According to r2SCAN+rVV10, the reaction HfCp(NMe2)3 → C11H22HfN3* + H* (by C-H scission; HfCp(NMe2)3 = (cyclopentadienyl)tris(dimethylamido)hafnium) at a full inhibitor layer of benzenethiol (bound by PhSH → C6H5S* + ½ H2; 1.9 per nm²) on bare Ru(0001) (1.57 nm² cell) (remark: not checked against measurements; the inhibitors move aside, over an unknown barrier) has a saddle-point energy relative to the isolated reactants of 0.34 eV, an activation energy from the adsorbed state of 1.26 eV, a TS energy on the inhibited surface relative to that on the uninhibited surface, each at its best site of 3.39 eV and a ΔE, separated reactants → adsorbed products of -0.35 eV.
At the r2SCAN+rVV10 level, the reaction WF6 → WF5* + F* at a full inhibitor layer of acetylacetone (enol) (bound by Hacac → C5H7O2* + ½ H2; 2.7 per nm²) on W (110), bare (1.48 nm² surface unit cell) (remark: not checked against measurements; the inhibitors move aside, over an unknown barrier; the top may be a constrained point on the way into the layer) shows a saddle-point energy relative to the isolated reactants of 0.36 eV and a TS energy on the inhibited surface relative to that on the uninhibited surface, each at its best site of 2.46 eV.